DFT results

## Fr2 Li1 Na1 Se2 (space group No. 115), uniaxially strained by -3% along [100]
r2SCAN results
absorption edge at α = 10 μm⁻¹: 3.589 eV
reflectance (589 nm): 14.70 %
n(589 nm): 2.244
extinction coefficient at 589 nm: 0.000
n(193 nm): 1.567
extinction coefficient at 193 nm: 1.276

## chalcopyrite AgInSe2 (space group I-42d), +0.8% uniaxial strain along [001]
GW (G₀W₀@HSE06) results
absorption edge at α = 10 μm⁻¹: 2.288 eV
reflectance (589 nm): 24.07 %
n(589 nm): 2.870
extinction coefficient at 589 nm: 0.379
n(193 nm): 2.272
extinction coefficient at 193 nm: 1.468
measured: unstrained AgInSe2 (chalcopyrite, I-42d): refractive index = 2.62 (at 10600 nm)

## SeO2 (space group P42/mbc), at 4.5 GPa
rev-vdW-DF2 results
absorption edge at α = 10 μm⁻¹: 3.695 eV
reflectance (589 nm): 17.94 %
n(589 nm): 2.470
extinction coefficient at 589 nm: 0.000
n(193 nm): 1.780
extinction coefficient at 193 nm: 1.635
measured: SeO2 (P42/mbc) at ambient pressure: refractive index = 1.76 (at 589 nm)

## H1 Na1 Se1 (space group No. 12)
HSE06+D3(BJ) results
absorption edge at α = 10 μm⁻¹: 4.434 eV
reflectance (589 nm): 8.754 %
n(589 nm): 1.840
extinction coefficient at 589 nm: 0.000
n(193 nm): 2.007